HfSSe (S-Hf-Se upward) on SnS2, AbC BaC stacked heterobilayer, site order bottom to top, uppercase = anion, coherently strained layers by HSE06-D3(BJ) on r2SCAN+rVV10 geometries (remark: not checked against measurements; sensitive to the layer spacing, which this method didn't relax) => stacking energy with respect to AbC AcB -14.55 meV per unit cell
monolayer ZrSSe on monolayer PtSe2, S-Zr-Se from the bottom, in AbC CbA stacking, site order bottom to top, uppercase = anion, coherently strained layers by DFT-LDA (remark: not checked against measurements) => stacking energy with respect to AbC AcB 43.13 meV per unit cell, spacing of the atomic planes bounding the van der Waals gap 3.409 Å, electrostatic potential difference (vacuum above minus vacuum below) -374.3 mV
a bilayer of SnSSe (Se-Sn-S from the bottom) on SnS2 in AbC CbA stacking, sites lettered from the bottom, anions in capitals, strained to a common lattice by rev-vdW-DF2 (remark: not checked against measurements; sensitive to the choice of valence shells) => stacking energy with respect to AbC AcB 87.35 meV per unit cell, spacing of the atomic planes bounding the van der Waals gap 3.754 Å
PtSSe on HfS2 with the Se plane at the interface (Se-Pt-S upward), midway between AbC AcB and AbC BaC stacking, site order bottom to top, uppercase = anion, coherently strained layers by optB86b-vdW (remark: not checked against measurements; sensitive to the choice of valence shells) => stacking energy with respect to AbC AcB 21.29 meV per unit cell, spacing of the atomic planes bounding the van der Waals gap 3.165 Å
monolayer HfSSe on monolayer HfS2, S-Hf-Se from the bottom, in AbC CbA stacking, site order bottom to top, uppercase = anion, coherently strained layers by DFT-LDA (remark: not checked against measurements) => stacking energy with respect to AbC AcB 45.56 meV per unit cell, spacing of the atomic planes bounding the van der Waals gap 3.367 Å, electrostatic potential difference (vacuum above minus vacuum below) -34.9 mV
SnSSe on PtSe2 with the S plane at the interface (S-Sn-Se upward), midway between AbC AcB and AbC BaC stacking, site order bottom to top, uppercase = anion, coherently strained layers by optB86b-vdW (remark: not checked against measurements; rough, as the gap is nearly or fully closed; sensitive to the choice of valence shells) => stacking energy with respect to AbC AcB 12.94 meV per unit cell, spacing of the atomic planes bounding the van der Waals gap 3.032 Å